Simulation summary

| Formula | Space group | Case | Functional | Remark | ΔHf [eV/atom] |
|---|---|---|---|---|---|
| zircon-type gadolinium arsenate | - | - | HSE06 | doubtful: it includes the strain energy of another functional's geometry | -2.5 |
| Ca2La2Zn2Al | R3m | m/n superlattice, m = 4, n = 4 | PBEsol | - | -0.2 |
| Ir4CoPtNi2 | P-4m2 | m/n superlattice, m = 1, n = 1 | r²SCAN+rVV10 | - | 0.1 |
| Nb2Fe3Pt3 | Pmmm | - | PBEsol | - | -0.4 |
| CuHg2BSe4 | I-4 | - | mBEEF | - | -0.1 |
| NbSeS | C2/m | - | r²SCAN+D3(BJ) | - | -1.1 |
| ZrTa2NiSi4 | Pm | - | r2SCAN | - | -0.4 |
| Sr2MgZnP2F2 | P-4m2 | 1 + 1 superlattice | HSE06 | - | -2.1 |
| ordered Al0.5Ga0.5Te | P4/mmm | m/n superlattice, m = 1, n = 1 | SevenNet-0 (machine-learned potential) | - | -0.2 |
| K2InGaS4 | C2 | m/n superlattice, m = 1, n = 1 | PET-OMat-S (machine-learned potential) | - | -0.9 |
| BaSrCoGe | Pm | m/n superlattice, m = 1, n = 1 | PBEsol | - | -0.2 |
| LaRhBC | P4/nmm | - | PET-OMAD-S (machine-learned potential) | - | -0.4 |
| Cr2As | Fm-3m | - | RPA@PBEsol | not the ground state; doubtful: it includes the strain energy of another functional's geometry | 0.3 |
| FeMoCoPt | P4/mmm | m/n superlattice, m = 2, n = 2 | PBEsol | - | -0.1 |
| Y2Pt4PbGe | P-6m2 | m/n superlattice, m = 2, n = 2 | PET-OMat-S (machine-learned potential) | - | -0.9 |
| MnCuCo4Sn2 | P4/mmm | m/n superlattice, m = 1, n = 1 | PBEsol | - | 0.0 |